Simulation summary

La at the Σ3 (112)[1-10] symmetric tilt grain boundary of bcc Mo (Mo substitutional site, 1.4 Å off the boundary plane, 1 solute/0.73 nm²) was studied in r2SCAN meta-GGA (remark: this method missed its lab check), where its segregation energy from substitutional solution in bulk molybdenum (negative when the solute is bound) equals -0.53 eV.

Within r2SCAN meta-GGA, cobalt at the coincidence-lattice interface between the (110) face of Mo and the (0001) face of Ru (interface of 15:16 surface cells, lattices rotated 24.7° relative to each other, Ru strain components 3% and 0.9%, one Mo atom per 1.05 nm² replaced by the solute at 1.2 Å from the interface) (remark: not checked against measurements; an idealized interface, with no sites tried inside the Ru) is found to have a segregation energy from substitutional solution in bulk molybdenum (negative when the solute is bound) of -0.14 eV.

Within DFT (PBEsol), rhenium at the coincidence-lattice interface between the (110) face of Mo and the (0001) face of Ti (1 solute per 1.05 nm², 15:14 surface unit cell match, twist angle 0.4°, Ti strain 1.4% and -0.6%) (remark: not checked against measurements; an idealized interface, with no sites tried inside the Ti; the partner has distorted; a lower, rearranged form isn't counted; may depend strongly on the coverage) is found to have a segregation energy at the most stable site, relative to a substitutional site in bulk Mo (negative = favorable segregation) of -1.70 eV.

Within r2SCAN meta-GGA, germanium at the coincidence-lattice interface of molybdenum (110) with the nitrogen-terminated (111) face of TiN (1 solute per 0.98 nm², 14:13 surface unit cell match, twist angle 0.8°, TiN strain 0.2% and -2.7%) (remark: not checked against measurements; an idealized interface, with no sites tried inside the TiN) is found to have a segregation energy at the most stable site, relative to a substitutional site in bulk Mo (negative = favorable segregation) of -0.33 eV.

Within r²SCAN+rVV10, Zn at the coincidence interface of Mo(110) with two sheets of graphene (substituting on the most compressed Mo site, one solute atom per 1.12 nm², matched at 16:22 surface cells, rotated by 6.2°, graphene strained by -0.1% and -2.6%) (remark: not checked against measurements; an idealized interface, with no sites tried inside the graphene) is found to have a segregation energy from substitutional solution in bulk molybdenum (negative when the solute is bound) of -0.19 eV.

interfacial Ge in the Mo(110)/SiO$_2$(0001) coincidence interface (crystalline SiO$_2$, α-quartz structure, O-terminated) (1 solute per 1.19 nm², 17:6 surface unit cell match, twist angle 4.7°, SiO$_2$ strain -0.9% and -4.3%) was studied in r2SCAN meta-GGA (remark: not checked against measurements; an idealized interface, with no sites tried inside the SiO2; the partner has distorted), where its segregation energy at the most stable site, relative to a substitutional site in bulk Mo (negative = favorable segregation) equals -0.88 eV.